DFT results

According to r²SCAN, Rh₄TiZn₃ [P4/mmm, tetragonal] (remark: without LO-TO splitting) has an ω_max(Γ) of 277 1/cm. At the r²SCAN level, Ga₃Co₄Mn [R3̄m, rhombohedral] (-3.6% biaxial strain in the (0001) plane) shows a cell volume per atom of 11.1 Å^3/atom. According to PBEsol, CrGeS₂ [R3̄m, rhombohedral] (on the lattice of CrSnS2) has a lowest optical-branch frequency at the BZ center (negative for an imaginary mode) of -75.28 1/cm. At the HSE06 level, WNb₂HfO₁₀ [P4mm, tetragonal] (remark: without LO-TO splitting) shows an ω_max(Γ) of 1028 1/cm. At the MS1 level, Ga₅In₃P₈ [R3m, rhombohedral] shows a theoretical lowest direct band-gap energy E_dir of 1.292 eV. According to MS1, RbIBr2 [R-3m] (on the lattice of CsIBr2) has a theoretical Eg of 2.40 eV. According to optB86b-vdW, ScYRb₂S₄ [P3̄m1, trigonal] has a me* of 0.73 m_0. At the HSE06 level, SnLa₂MgO₆ [R3̄, rhombohedral] (remark: doubtful: it includes the strain energy of another functional's geometry) shows a ΔEf of -2.93 eV atom⁻¹. At the r²SCAN level, SrBi2O6 [P-31m] (at 3 GPa) shows an εs of 10.6. At the MACE-MPA-0 (machine-learned potential) level, L21 FeCo₂Si (-1.2% uniaxial strain along [001]) (remark: without LO-TO splitting) shows an ω_max(Γ) of 293 1/cm. At the HSE12+SOC level, WIn₂O₆ [P3̄1m, trigonal] (remark: doubtful) shows a me* of 0.81 m_0. According to r²SCAN, Sn₂Cu₃S₂ [R3̄m, rhombohedral] has a theoretical Eg of 0.00 eV.